formula	symmetry	system	theory	remark	result
InAlGaBP4	Pm, #6	-	SevenNet-l3i5 (machine-learned potential)	-	B0 63 GPa
MgH2OCl2 (100) surface	Pnma, #62	8.8 Å thick layer	DFT (r2SCAN)	-	valence band maximum below the vacuum level 7.67 eV
MgSc3S	Pm-3m, #221	substitutional selenium on the sulfur site (Se_S), 12.5% Se-doped	DFT (LDA)	-	density of electronic states g(E) within roughly 0.4 eV on either side of the Fermi level 0.958 states/eV per atom
CaCu2Al2 (100) surface	I4/mmm, #139	6.2 Å thick layer	HISS	-	workfunction 3.71 eV
HfMo2N3	P6322, #182	-	PET-OMat-S (machine-learned potential)	-	B0 296 GPa
MgSO4	I-4	Te substituting for S, 1 in 4	SCAN	-	E_onset (α = 10 μm⁻¹) 5.122 eV; optical reflectance for 589 nm light 3.816 %; 589 nm refractive index 1.486; absorption index k at 589 nm 0.000; 193 nm refractive index 1.506; absorption index k at 193 nm 0.028
MgNi	P63/mmc	-	DFT (PBEsol)	-	mean atomic volume 14.2 Å³ per atom
Pt2Pd (110) surface	I4/mmm, #139	3.9 Å thick layer	PBEsol+DMFT	-	long-time d-shell moment in the paramagnet (maximum over sites) 0.076 μB; max. d-shell μ_inst 0.766 μB; quasiparticle mass renormalisation 1.041
W2IrPt	P4/mmm, #123	-	DFT (LDA)	-	density of electronic states g(E) within roughly 0.2 eV on either side of the Fermi level 0.583 states/eV per atom; mean Fermi velocity ⟨vF⟩ 5.003 10⁵ m/s
Ba2RhPdGa	P4/nmm	neutral Pd-on-Ga antisite, 30-atom cell	DFT (r2SCAN)	-	density of electronic states g(E) within roughly 0.4 eV on either side of the Fermi level 0.477 states/eV per atom
CdSn5Se6	C2/m, #12	neutral selenium antisite on the tin site (Se_Sn) (site 3 of 3), 36-site supercell, all Δμ = 0 relative to the elemental phases	DFT (r2SCAN)	-	formation energy E_f 1.00 eV
LaNi2Ga	P63/mmc	(10-10) surface, 14.4 Å film	hybrid DFT (HSE06)	-	workfunction 3.29 eV
RbLiCrO4	P31c, #159	substitutional hydrogen on the oxygen site (H_O) (5-fold site), substituted fraction x = 1/24	hybrid DFT (HSE06)	doubtful: the cell's symmetry or starting geometry may have kept it from a lower structure	computed electronic gap between occupied and empty levels 2.338 eV
Mg2IrCuO6	R3, #146	substitutional cadmium on the copper site (Cd_Cu), substituted fraction x = 1/4	PBEsol+DMFT	-	long-time d-shell moment in the paramagnet (maximum over sites) 0.261 μB; max. d-shell μ_inst 0.930 μB
TaTi2Fe	Ama2, #40	-	DFT (LDA)	-	density of electronic states g(E) within roughly 0.4 eV on either side of the Fermi level 1.141 states/eV per atom
Sr4Te3 (10-11) surface	R-3m, #166	11.9 Å thick layer	DFT (PBEsol)	-	surface energy σ 0.75 J/m²